Computed values

When Al$_{3}$As$_{2}$Sb in I-4m2 (at 2 GPa) is calculated with PET-OMAD-S (machine-learned potential), the mean lattice thermal conductivity at 300 K is 29.63 W/(m K), the lattice thermal conductivity across the c axis at 300 K is 33.32 W/(m K) and the mean lattice thermal conductivity at 300 K with a single isotope of each element is 29.95 W/(m K).